Computed values

hafnium carbide (space group Fm-3m), C-site Zn (Zn_C) / optB86b-vdW on r2SCAN geometries (remark: not checked against measurements) / solution energy of Zn relative to bulk Zn and diamond 3.69 eV
HfN (space group Fm-3m), interstitial Br, most stable site, Br takes a site of N and pushes that atom out, Br next to 4 N and 6 Hf, host N displaced off the lattice sites, Br taken from HBr with release of H2 / r2SCAN+rVV10 on rescaled r2SCAN geometries (remark: not checked against measurements; the small cell strains the interstitial, raising its energy) / energy of solution ΔE_sol (ZPE not included) 10.51 eV / heat of solution with the ZPE correction calculated in r2SCAN 10.54 eV